DFT results

Au2CuIn (P4/mmm) by HSE06 (remark: doubtful: it includes the strain energy of another functional's geometry) => ΔH_f -0.12 eV per atom
Ta2CrCu (P4/mmm, tetragonal) by HSE06 => ΔH_f 0.26 eV per atom
YPt2Sn (P63/mmc), -3% uniaxial strain along [1-100] by PET-OMAD-S (machine-learned potential) => total energy per atom referenced to zero strain 7.894 meV atom⁻¹, longitudinal stress in uniaxial tension (+) or compression (−) -4.279 GPa
Cu2CdSiS4 (Aem2, orthorhombic) by r2SCAN+SOC (remark: doubtful: it includes the strain energy of another functional's geometry) => ΔH_f -0.52 eV per atom
TiFeAs (P-62m) by PET-OMat-S (machine-learned potential) => ΔH_f -0.65 eV per atom
Ag2CdSiSe3Te (Cm, monoclinic), P = 1 GPa by HSE06 => conduction-band effective mass 0.13 m₀
Ti2MnRh2NiGa2 (P-4m2, tetragonal) by PET-OMat-S (machine-learned potential) => arithmetic mean of the Voigt and Reuss shear moduli 69.92 GPa, VRH-averaged elastic modulus E 185.8 GPa, single-crystal elastic constant C11 290.7 GPa, single-crystal elastic constant C12 103.9 GPa, single-crystal elastic constant C13 151.7 GPa, single-crystal elastic constant C33 231.2 GPa
CoAl2Ge2 (C2/m, monoclinic) by MACE-MPA-0 (machine-learned potential) => bulk modulus 102 GPa